Calculated properties

When the (11-20) facet of TiHfCN [R3m, rhombohedral] (slab thickness = 7.8 Å) is calculated with DFT (PBEsol), the average nearest-neighbor distance is 2.086 Å, the height difference between the highest and lowest nuclei in the film is 6.272 Å and the smallest interatomic separation is 1.994 Å.
We ran DFT (PBEsol) on the (110) facet of tetragonal WSi2 (slab thickness = 11.3 Å) and found that its average nearest-neighbor distance is 2.534 Å, its height difference between the highest and lowest nuclei in the film is 9.139 Å and its smallest interatomic separation is 2.494 Å.
We ran DFT (PBE) on the (11-20) surface of Ga5P2As3 [R3m] (6.0 Å film) and found that its average nearest-neighbor distance is 2.411 Å, its height difference between the highest and lowest nuclei in the film is 4.574 Å and its smallest interatomic separation is 2.345 Å.
We ran DFT (PBE) on the (010) facet of Y2ScNbO7 [Cm, monoclinic] (slab thickness = 9.6 Å) and found that its average nearest-neighbor distance is 1.960 Å, its height difference between the highest and lowest nuclei in the film is 8.266 Å and its smallest interatomic separation is 1.820 Å.
When the (110) facet of LiInO2 [I41/amd, tetragonal] (slab thickness = 7.7 Å) is calculated with r2SCAN meta-GGA, the average nearest-neighbor distance is 2.037 Å, the height difference between the highest and lowest nuclei in the film is 6.064 Å and the smallest interatomic separation is 1.915 Å.
When the (100) facet of AgCuNiSn [Pmn21, orthorhombic] (slab thickness = 6.7 Å) is calculated with DFT (PBE), the average nearest-neighbor distance is 2.671 Å, the height difference between the highest and lowest nuclei in the film is 4.832 Å and the smallest interatomic separation is 2.617 Å.
When the (100) facet of BaCoNiAs2 [I-4m2, tetragonal] (slab thickness = 8.1 Å) is calculated with DFT (PBE), the average nearest-neighbor distance is 2.507 Å, the height difference between the highest and lowest nuclei in the film is 6.441 Å and the smallest interatomic separation is 2.258 Å.
We ran DFT (PBE) on the (11-20) facet of PtCu2 [P-3m1, trigonal] (slab thickness = 6.7 Å) and found that its average nearest-neighbor distance is 2.520 Å, its height difference between the highest and lowest nuclei in the film is 5.274 Å and its smallest interatomic separation is 2.463 Å.
We ran DFT (PBE) on the (0001) facet of SnO2 [P3221, trigonal] (slab thickness = 10.6 Å) and found that its average nearest-neighbor distance is 1.958 Å, its height difference between the highest and lowest nuclei in the film is 8.166 Å and its smallest interatomic separation is 1.933 Å.
We ran DFT (PBEsol) on the (010) facet of monoclinic Ba2BiTaO6 (slab thickness = 6.0 Å) and found that its average nearest-neighbor distance is 2.100 Å, its height difference between the highest and lowest nuclei in the film is 4.878 Å and its smallest interatomic separation is 1.834 Å.
We ran DFT (PBE) on the (11-20) facet of NiCo2SiGe [P-6m2, hexagonal] (slab thickness = 3.8 Å) and found that its average nearest-neighbor distance is 2.297 Å, its height difference between the highest and lowest nuclei in the film is 2.572 Å and its smallest interatomic separation is 2.273 Å.
We ran PBE+D3(BJ) on an atomically thin sheet of Sn5S9Se [Cm, monoclinic] (layer number N = 1) and found that its average nearest-neighbor distance is 2.588 Å, its out-of-plane distance between the outermost atoms is 3.228 Å, its a is 3.685 Å and its b is 31.82 Å.
We ran PBE+D3(BJ) on an atomically thin sheet of MoSeTe [P63mc, hexagonal] (4-layer slab) and found that its average nearest-neighbor distance is 2.598 Å, its out-of-plane distance between the outermost atoms is 23.31 Å and its mean interlayer spacing ⟨d⟩ is 6.604 Å.
We ran DFT (PBEsol) on the (11-20) facet of NiPt [R-3m, rhombohedral] (slab thickness = 8.0 Å) and found that its average nearest-neighbor distance is 2.518 Å, its height difference between the highest and lowest nuclei in the film is 6.611 Å and its smallest interatomic separation is 2.456 Å.
When the (001) facet of E-phase TiNiSi (slab thickness = 7.0 Å) is calculated with DFT (PBEsol), the average nearest-neighbor distance is 2.369 Å, the height difference between the highest and lowest nuclei in the film is 5.646 Å and the smallest interatomic separation is 2.251 Å.
When the (010) facet of MnP-type PdGe (slab thickness = 8.9 Å) is calculated with DFT (PBEsol), the average nearest-neighbor distance is 2.455 Å, the height difference between the highest and lowest nuclei in the film is 7.037 Å and the smallest interatomic separation is 2.426 Å.
When the (010) surface of WMo [Cmme] (4.4 Å film) is calculated with DFT (PBEsol), the average nearest-neighbor distance is 2.563 Å, the height difference between the highest and lowest nuclei in the film is 2.077 Å and the smallest interatomic separation is 2.522 Å.
We ran DFT (PBE) on the (110) surface of rock-salt NaCl [Fm-3m] (14.1 Å film) and found that its average nearest-neighbor distance is 2.781 Å, its height difference between the highest and lowest nuclei in the film is 12.11 Å and its smallest interatomic separation is 2.712 Å.
We ran DFT (PBE) on the (11-20) facet of In4As3Sb [P3m1, trigonal] (slab thickness = 8.9 Å) and found that its average nearest-neighbor distance is 2.675 Å, its height difference between the highest and lowest nuclei in the film is 7.729 Å and its smallest interatomic separation is 2.626 Å.
We ran DFT-LDA on the (100) facet of YB4 [P4/mbm, tetragonal] (slab thickness = 10.5 Å) and found that its average nearest-neighbor distance is 1.852 Å, its height difference between the highest and lowest nuclei in the film is 9.499 Å and its smallest interatomic separation is 1.605 Å.
When a sheet of NbMoS4 [Cm] (1 layer) is calculated with PBE+D3(BJ), the average nearest-neighbor distance is 2.422 Å, the out-of-plane distance between the outermost atoms is 3.140 Å, the a is 3.243 Å and the b is 5.623 Å.
When a (11-20) film of NbN (about 7 Å thick, with Mo for the outermost Nb) is calculated with DFT (PBEsol), the average nearest-neighbor distance is 2.114 Å, the out-of-plane distance between the outermost atoms is 5.554 Å and the substituent–host nearest-neighbor distance in the film is 2.013 Å.
We ran r2SCAN meta-GGA on the (0001) surface of corundum-type In2O3 [R-3c] (4.9 Å film) and found that its average nearest-neighbor distance is 2.031 Å, its height difference between the highest and lowest nuclei in the film is 3.180 Å and its smallest interatomic separation is 1.998 Å.
We ran DFT (PBEsol) on the (11-20) facet of Hg2SSe [P3m1, trigonal] (slab thickness = 6.4 Å) and found that its average nearest-neighbor distance is 2.521 Å, its height difference between the highest and lowest nuclei in the film is 4.668 Å and its smallest interatomic separation is 2.450 Å.
When the (111) facet of 3C-Ag (slab thickness = 16.8 Å) is calculated with DFT (PBE), the average nearest-neighbor distance is 2.920 Å, the height difference between the highest and lowest nuclei in the film is 14.29 Å and the smallest interatomic separation is 2.915 Å.
When the (010) facet of GeSiO4 [Pc, monoclinic] (slab thickness = 21.2 Å) is calculated with DFT (PBEsol), the average nearest-neighbor distance is 1.653 Å, the height difference between the highest and lowest nuclei in the film is 20.46 Å and the smallest interatomic separation is 1.619 Å.
When an atomically thin sheet of MgSiTe3 [R3m, rhombohedral] (2-layer slab) is calculated with rVV10, the average nearest-neighbor distance is 2.823 Å, the out-of-plane distance between the outermost atoms is 17.41 Å and the mean interlayer spacing ⟨d⟩ is 10.34 Å.
We ran DFT (PBEsol) on the (11-20) facet of GaAlPSb [R3m, rhombohedral] (slab thickness = 6.2 Å) and found that its average nearest-neighbor distance is 2.431 Å, its height difference between the highest and lowest nuclei in the film is 4.928 Å and its smallest interatomic separation is 2.330 Å.
We ran r2SCAN meta-GGA on the (010) surface of Al4P3As [Cm] (7.9 Å film) and found that its average nearest-neighbor distance is 2.340 Å, its height difference between the highest and lowest nuclei in the film is 6.477 Å and its smallest interatomic separation is 2.311 Å.
We ran DFT (PBEsol) on the (11-20) surface of CaCdZnSb2 [P3m1] (6.8 Å film) and found that its average nearest-neighbor distance is 2.777 Å, its height difference between the highest and lowest nuclei in the film is 5.173 Å and its smallest interatomic separation is 2.652 Å.
We ran DFT (PBEsol) on the (11-20) surface of GaAl2P2As [P3m1] (5.9 Å film) and found that its average nearest-neighbor distance is 2.361 Å, its height difference between the highest and lowest nuclei in the film is 4.520 Å and its smallest interatomic separation is 2.326 Å.
We ran DFT (PBE) on the (11-20) facet of 2H-CuAlO2 (slab thickness = 4.3 Å) and found that its average nearest-neighbor distance is 1.823 Å, its height difference between the highest and lowest nuclei in the film is 2.973 Å and its smallest interatomic separation is 1.771 Å.